Compound & Symmetry & Functional & Highest Γ-point phonon frequency of the simulation cell [cm⁻¹] \\
\hline
ordered SnS$_{0.75}$Se$_{0.25}$ & C2/m & r2SCAN meta-GGA & 204.2 \\